First-principles data

CmCuZnP2 in P3m1
functional: r2SCAN
density of states at the Fermi energy: 0.037 per eV per atom

SnPO3F in P21/c
functional: r²SCAN+rVV10
principal EFG component Vzz at the Sn site: -24.0 ×10²¹ V/m²
Sn quadrupolar asymmetry parameter ηQ: 0.21
principal EFG component Vzz at the P site: 6.58 ×10²¹ V/m²
P quadrupolar asymmetry parameter ηQ: 0.06
principal EFG component Vzz at the F site: 16.7 ×10²¹ V/m²
F quadrupolar asymmetry parameter ηQ: 0.01